Computed values

MnFeNb4O12 (P21) | HSE06 | computed energy band gap 2.62 eV
C₄H₂F₂N₂O₃ (P2₁2₁2₁, orthorhombic) | HSE06 | computed energy band gap 5.02 eV
phenanthrene (C₁₄H₁₀) | HSE06 | computed energy band gap 3.57 eV
C₂₄H₃₀N₂O₆ (P1, triclinic) | r²SCAN+rVV10 | computed energy band gap 3.22 eV
BaOsP₂O₈ (C2/m, monoclinic) | HSE06 | computed energy band gap 2.16 eV
In₃Bi₂S₇ (Cmc2₁, orthorhombic) | HSE06 | computed energy band gap 0.00 eV
IrNiTlCl₆ (P312, trigonal) | HSE06 | computed energy band gap 3.34 eV
Lu₂CuS₂O₁₄Te₂ (P1̄, triclinic) | HSE06 | computed energy band gap 4.38 eV